Computed values

compound, space group, functional, work function Φ [eV]
Zr4AlGe(2 0 1) surface, I422, DFT-r2SCAN, 3.61